Computed values

tetragonal CdScBi (P4/nmm, tetragonal)
functional: HSE
remark: doubtful: it includes the strain energy of another functional's geometry
ΔH<sub>f</sub>: -0.43 eV per atom

orthorhombic KO<sub>2</sub>Cl (Cmcm, orthorhombic)
functional: HSE
ΔH<sub>f</sub>: -0.71 eV per atom

monoclinic MoSeTe (C2/m, monoclinic)
functional: HSE
remark: doubtful: it includes the strain energy of another functional's geometry
ΔH<sub>f</sub>: -0.24 eV per atom

BaCa2Ag2Ga2 (R-3m)
functional: PET-OMat-S (machine-learned potential)
ΔH<sub>f</sub>: -0.33 eV per atom